{"compound": "amorphous In-Ga-Zn oxide (In:Ga:Zn = 1:1:2)", "system": "Zn atom (bonded to 4 O; 3.53 Å from the defect) at an O vacancy holding one H (charge -1; as H on metal; the missing O was bonded to 2 In and 2 Zn; nearest metals Zn at 1.6 Å, In at 1.9 Å, Zn at 2.3 Å, In at 2.8 Å and Zn at 3.5 Å)", "method": "LAK on r2SCAN geometries", "remark": "such values missed their lab check; a learned potential made the glass; metals trap two of the electrons, and in HSE06 such forms are almost never as stable as charge +1", "⁶⁷Zn quadrupole coupling C_Q (eQV_zz/h) [MHz]": 27.5}